Calculations on ordered AlP0.875Sb0.125 [Cm, #8] with SevenNet-0 (machine-learned potential) yield a bulk modulus B0 of 82 GPa.
With GGA-PBE, we obtain for Sn3Si5 [Pm] a bulk modulus B0 of 62 GPa.
Calculations on In2AlGaO6 [R3] with GGA-PBEsol yield a bulk modulus B0 of 179 GPa.
Calculations on PtCu4 [Immm] with MACE-MPA-0 (machine-learned potential) yield a bulk modulus B0 of 156 GPa.
With EAM (force field), we obtain for Pt2Ni5 [R-3m, #166] a bulk modulus B0 of 182 GPa.
Calculations on Fe2CoNi [Cmcm, #63] with PET-OMat-S (machine-learned potential) yield a bulk modulus B0 of 179 GPa.
Calculations on Sn2GeSiO8 [P2/m, #10] with MACE-MPA-0 (machine-learned potential) yield a bulk modulus B0 of 204 GPa.
With PET-OMat-S (machine-learned potential), we obtain for YSc2InN4 [R-3m, #166] a bulk modulus B0 of 173 GPa.